Calculated properties

Crystal, Case, Functional, Remark, Result
a-SiO2 with a surface OH coverage of 4.1 per nm², "reaction O-H* + Ru(EtCp)2 → O-Ru(EtCp)* + EtCpH (Ru(EtCp)2 = bis(ethylcyclopentadienyl)ruthenium) at a full inhibitor layer of pivalic acid (bound by tBuCOOH + OH* → C5H9O2* + H2O; 2.8 per nm²), less one molecule per cell,, 1.45 nm² slab cell, gas phase at 10 Pa", transition-state theory on HSE06-D3(BJ)//r²SCAN+rVV10, not checked against measurements; an unconfirmed saddle; one patch of a glass that a learned potential made; the separated products may be too high; the slab has a lower form; with estimated vibrations, "log10 of the net rate per site in s⁻¹, ignoring competing reactions (150 °C) -21.5; log10 of the net rate per site in s⁻¹, ignoring competing reactions (250 °C) -17.2; log10 of the net rate per site in s⁻¹, ignoring competing reactions (350 °C) -14.5"
bare (100) face of TiN, "reaction MoO2Cl2 → MoO2Cl* + Cl* at a full inhibitor layer of hexanethiol (bound by HexSH → C6H13S* + ½ H2; 5.6 per nm²), 1.78 nm² slab cell, gas phase at 10 Pa", transition-state theory on r²SCAN+rVV10, "not checked against measurements; from a constrained structure, not a true saddle; its electronic state is in doubt; other bonds change too; the inhibitors move aside, over an unknown barrier; the top may be a constrained point on the way into the layer; with estimated vibrations", "log10 of the net rate per site in s⁻¹, ignoring competing reactions (250 °C) -18.6; log10 of the net rate per site in s⁻¹, ignoring competing reactions (400 °C) -14.6; log10 of the net rate per site in s⁻¹, ignoring competing reactions (550 °C) -11.9"
β-Si3N4(0001) with surface group densities of 6.0 nm⁻² (OH) and 6.0 nm⁻² (NH), "reaction O-H* + Ru(EtCp)(NC4H4) → O-Ru(EtCp)* + pyrrole (Ru(EtCp)(NC4H4) = (ethylcyclopentadienyl)(pyrrolyl)ruthenium), 1.50 nm² slab cell, gas phase at 10 Pa", transition-state theory on rev-vdW-DF2//r²SCAN+rVV10, this method missed its lab check on sticking probabilities; the slab has a lower form, "log10 of the net rate per site in s⁻¹, ignoring competing reactions (150 °C) -6.8; log10 of the net rate per site in s⁻¹, ignoring competing reactions (250 °C) -4.8; log10 of the net rate per site in s⁻¹, ignoring competing reactions (350 °C) -3.5; log10 of the net rate per site in s⁻¹, ignoring competing reactions (450 °C) -2.9"
clean Ru(0001), "reaction Ru(EtCp)2 → C14H17Ru* + H* (by C-H scission; Ru(EtCp)2 = bis(ethylcyclopentadienyl)ruthenium) at a full inhibitor layer of trimethylamine (bound by NMe3 → C3H8N* + ½ H2; 3.2 per nm²), 1.57 nm² slab cell, gas phase at 10 Pa", transition-state theory on r²SCAN+rVV10, not checked against measurements; an unconfirmed saddle; assumes that the H is carried off; with estimated vibrations, "log10 of the net rate per site in s⁻¹, ignoring competing reactions (150 °C) -3.7; log10 of the net rate per site in s⁻¹, ignoring competing reactions (250 °C) -3.3; log10 of the net rate per site in s⁻¹, ignoring competing reactions (350 °C) -3.0"
a-Ta2O5 with a surface OH coverage of 4.7 per nm², "reaction O-H* + Ru(EtCp)(NC4H4) → O-Ru(NC4H4)* + EtCpH (Ru(EtCp)(NC4H4) = (ethylcyclopentadienyl)(pyrrolyl)ruthenium), 1.27 nm² slab cell, gas phase at 10 Pa", transition-state theory on ωB97M-V//r²SCAN+rVV10, "r2SCAN+rVV10 missed its lab check on sticking probabilities; one patch of a glass that a learned potential made; the product can fall back, so it assumes a further step that takes 1 s; the slab has a lower form; with estimated vibrations", "log10 of the net rate per site in s⁻¹, ignoring competing reactions (150 °C) -21.2; log10 of the net rate per site in s⁻¹, ignoring competing reactions (250 °C) -13.9; log10 of the net rate per site in s⁻¹, ignoring competing reactions (350 °C) -8.9; log10 of the net rate per site in s⁻¹, ignoring competing reactions (450 °C) -6.4"
"amorphous WO3 surface bearing 4.1 OH groups per square nanometer, a model of the native oxide on W metal", "reaction Ru(EtCp)2 → Ru(EtCp)* + EtCp* (Ru(EtCp)2 = bis(ethylcyclopentadienyl)ruthenium), 1.46 nm² slab cell, gas phase at 10 Pa", transition-state theory on HSE06-D3(BJ)//r²SCAN+rVV10, "r2SCAN+rVV10 missed its lab check on sticking probabilities; a higher saddle may lie on the way; one patch of a glass that a learned potential made; the product can fall back, so it assumes a further step that takes 1 s; the saddle covers only part of the step; with estimated vibrations", "log10 of the net rate per site in s⁻¹, ignoring competing reactions (150 °C) -26.6; log10 of the net rate per site in s⁻¹, ignoring competing reactions (250 °C) -24.1; log10 of the net rate per site in s⁻¹, ignoring competing reactions (350 °C) -22.5; log10 of the net rate per site in s⁻¹, ignoring competing reactions (450 °C) -21.4"
clean W(110), "reaction Mo(NtBu)2(NMe2)2 → Mo(NtBu)2(NMe2)* + NMe2* (Mo(NtBu)2(NMe2)2 = bis(tert-butylimido)bis(dimethylamido)molybdenum) at a full inhibitor layer of acetic acid (bound by AcOH → C2H3O2* + ½ H2; 7.4 per nm²), 1.48 nm² slab cell, gas phase at 10 Pa", transition-state theory on rev-vdW-DF2//r²SCAN+rVV10, "not checked against measurements; from a constrained structure, not a true saddle; the final products' energy is unknown; the inhibitors move aside, over an unknown barrier; with estimated vibrations", "log10 of the net rate per site in s⁻¹, ignoring competing reactions (150 °C) -89.4; log10 of the net rate per site in s⁻¹, ignoring competing reactions (250 °C) -73.6; log10 of the net rate per site in s⁻¹, ignoring competing reactions (350 °C) -62.8"
clean Cu(111), "reaction OctPO3H2 → C8H18O3P* + H* (by C-H scission; OctPO3H2 = octylphosphonic acid), 1.48 nm² slab cell, gas phase at 10 Pa", transition-state theory on optB88-vdW//r²SCAN+rVV10, r2SCAN+rVV10 missed its lab check on sticking probabilities; assumes that the H is carried off; crowded by its periodic images; with estimated vibrations, "log10 of the net rate per site in s⁻¹, ignoring competing reactions (150 °C) -5.8; log10 of the net rate per site in s⁻¹, ignoring competing reactions (250 °C) -2.4; log10 of the net rate per site in s⁻¹, ignoring competing reactions (350 °C) -2.1; log10 of the net rate per site in s⁻¹, ignoring competing reactions (450 °C) -2.2"
a-Al2O3 slab with 7.2 OH per nm² following Mo(C6H6)2 → Mo(C6H6)(ads) + C6H6(g), "reaction Mo(C6H6)* + H2 → Mo(H2)* + C6H6 (with the co-reactant's H-H bond parted), 1.11 nm² slab cell, gas phase at 10 Pa", transition-state theory on optB88-vdW//r²SCAN+rVV10, not checked against measurements; a higher saddle may lie on the way; a lower path may exist; a spin crossing wasn't calculated; an upper limit; its electronic state is in doubt; one patch of a glass that a learned potential made; the adsorbed product is no minimum; the precursor's own reaction is doubtful; the products lie above the transition state; the slab has a lower form, "log10 of the net rate per site in s⁻¹, ignoring competing reactions (150 °C) -9.4; log10 of the net rate per site in s⁻¹, ignoring competing reactions (250 °C) -6.1; log10 of the net rate per site in s⁻¹, ignoring competing reactions (350 °C) -3.9; log10 of the net rate per site in s⁻¹, ignoring competing reactions (450 °C) -2.3"
amorphous HfO2 with 6.7 OH per nm², "reaction [C2H5O]* + Hf(OtBu)4 → OtBu* + [C2H5O]Hf(OtBu)3 (Hf(OtBu)4 = tetrakis(tert-butoxo)hafnium) at a full inhibitor layer of ethanol (bound by EtOH + OH* → C2H5O* + H2O; 5.9 per nm²), 1.19 nm² cell, gas at 10 Pa", transition-state theory on ωB97M-V//r²SCAN+rVV10, "not checked against measurements; crowded by its periodic images; from a constrained structure, not a true saddle; in the adsorbed product the ligand only bridges to the surface; one patch of a glass that a learned potential made; the constraint may raise the top; the separated products may be too high; with estimated vibrations", "log10 of the net rate per site in s⁻¹, ignoring competing reactions (150 °C) -27.9; log10 of the net rate per site in s⁻¹, ignoring competing reactions (250 °C) -24.2; log10 of the net rate per site in s⁻¹, ignoring competing reactions (350 °C) -21.6"
a-TiO2 with a surface OH coverage of 4.1 per nm², "reaction [C4H9S]* + Ru(tmm)(CO)3 → [C4H9S]Ru(tmm)(CO)2* + CO (Ru(tmm)(CO)3 = tricarbonyl(trimethylenemethane)ruthenium) at a full inhibitor layer of butanethiol (bound by BuSH + OH* → C4H9S* + H2O; 2.7 per nm²), 1.46 nm² slab cell, gas phase at 10 Pa", transition-state theory on HSE06-D3(BJ)//r²SCAN+rVV10, "not checked against measurements; from a constrained structure, not a true saddle; one patch of a glass that a learned potential made; with estimated vibrations", "log10 of the net rate per site in s⁻¹, ignoring competing reactions (150 °C) -9.8; log10 of the net rate per site in s⁻¹, ignoring competing reactions (250 °C) -8.1; log10 of the net rate per site in s⁻¹, ignoring competing reactions (350 °C) -6.9"
"OH-terminated wz-CoO(0001), 5.7 bridge-bonded OH per nm², a model for cobalt's native oxide", "reaction Mo(NMe2)4 → Mo(NMe2)3* + NMe2* (with further changes of bonds; Mo(NMe2)4 = tetrakis(dimethylamido)molybdenum), 1.40 nm² slab cell, gas phase at 10 Pa", transition-state theory on optB88-vdW//r²SCAN+rVV10, "r2SCAN+rVV10 missed its lab check on sticking probabilities; an electron probably moves on adsorption; includes a rearrangement of the surface; other bonds change too; the product can fall back, so it assumes a further step that takes 1 s; this method nearly closes the oxide's gap; with estimated vibrations", "log10 of the net rate per site in s⁻¹, ignoring competing reactions (150 °C) 4.2; log10 of the net rate per site in s⁻¹, ignoring competing reactions (250 °C) 4.1; log10 of the net rate per site in s⁻¹, ignoring competing reactions (350 °C) 3.8; log10 of the net rate per site in s⁻¹, ignoring competing reactions (450 °C) 2.3"
clean Mo(110), "reaction Hf(NMe2)4 → C8H23HfN4* + H* (by C-H scission; Hf(NMe2)4 = tetrakis(dimethylamido)hafnium), 1.12 nm² slab cell, gas phase at 10 Pa", transition-state theory on rev-vdW-DF2//r²SCAN+rVV10, this method missed its lab check on sticking probabilities, "log10 of the net rate per site in s⁻¹, ignoring competing reactions (150 °C) 4.1; log10 of the net rate per site in s⁻¹, ignoring competing reactions (250 °C) 4.1; log10 of the net rate per site in s⁻¹, ignoring competing reactions (350 °C) 4.0; log10 of the net rate per site in s⁻¹, ignoring competing reactions (450 °C) 4.0"
"H-terminated Ge(100)-(2×1), one H per surface dimer atom", "reaction PCl3 → PCl2* + Cl*, 1.28 nm² slab cell, gas phase at 10 Pa", transition-state theory on rev-vdW-DF2//r²SCAN+rVV10, "this method missed its lab check on sticking probabilities; a lower path may exist; a structure isn't fully relaxed; other bonds change too; the product can fall back, so it assumes a further step that takes 1 s; the saddle may be that of another motion; with estimated vibrations", "log10 of the net rate per site in s⁻¹, ignoring competing reactions (150 °C) -18.3; log10 of the net rate per site in s⁻¹, ignoring competing reactions (250 °C) -14.7; log10 of the net rate per site in s⁻¹, ignoring competing reactions (350 °C) -13.1; log10 of the net rate per site in s⁻¹, ignoring competing reactions (450 °C) -12.9"